| Formula | Space group | Case | Theory | Average Fermi velocity [×10⁵ m/s] |
|---|---|---|---|---|
| CaPdAl | Pbcm, #57 | r²SCAN meta-GGA geometry, axes labelled b, a, c from longest to shortest | hybrid DFT (HSE06) | 6.99 |
| Ru2Al3 | I4/mmm, #139 | cell and coordinates from the r²SCAN meta-GGA | r2SCAN+SOC | 6.54 |
| LuCuSb2 | P4/nmm, #129 | cell and coordinates from the r²SCAN meta-GGA | r2SCAN+SOC | 9.74 |
| La2Zn5Sn | Cmcm | r2SCAN structure, axes a < c < b | r2SCAN+SOC | 4.12 |